Calculated properties

* amorphous InGaZnO4 generated with a cooling rate of 270 K/ps, Ga atom (bonded to 4 O; 2.42 Å from the defect) at interstitial H (charge -1; as a hydroxyl; nearest metals Ga at 2.4 Å, In at 2.5 Å, Zn at 2.5 Å, In at 2.8 Å and In at 2.8 Å): HSE06 on r²SCAN geometries (remark: such values missed their lab check; a learned potential made the glass; metals trap two of the electrons, and in HSE06 such forms are almost never as stable as charge +1; includes a lasting rearrangement of the glass) ⁷¹Ga quadrupolar coupling constant C_Q 22.0 MHz